DFT results

Within rev-vdW-DF2 on r2SCAN+rVV10 geometries, one chlorine atom on free-standing monolayer hexagonal BN with a four-atom pore made by removing one B and its three neighbours (remark: r2SCAN+rVV10 missed the one such barrier measured; bonds of the sheet break open; only between two bound sites, not for getting free; leaving the opening costs more; partly strain, at r2SCAN+rVV10's lattice constant) is found to have a penetration barrier through the sheet from the landing site of 0.83 eV.
one P atom on free-standing h-BN monolayer with a four-atom pore (one N plus its three neighbours removed) lined by 6 substitutional O was studied in r2SCAN+rVV10 (remark: r2SCAN+rVV10 missed the one such barrier measured; the atom probably desorbs more easily than it passes; assumes that the spin changes freely), where its penetration barrier through the sheet from the landing site equals 1.95 eV.